Computed values

r2SCAN + T-matrix and Boltzmann transport gives a substitutional manganese atom in diamond (C) (charge +1, 2 unpaired electrons, no free-carrier scattering) (remark: this method missed its lab check on dopants that give free carriers; leaves out scattering by the defect's spin or reorientation) a κ<sub>ph</sub> (T = 300 K, n<sub>def</sub> = 1 × 10¹⁷ cm⁻³) of 2320 W/(m·K), a phonon heat conductivity for 1 × 10¹⁸ defects per cubic centimetre at 300 K of 2170 W/(m·K), a lattice thermal conductivity at 300 K for a defect concentration of 1 × 10¹⁹ cm⁻³ of 1530 W/(m·K) and a κ<sub>L</sub> at 300 K with 1 × 10²⁰ defects/cm³ of 579 W/(m·K).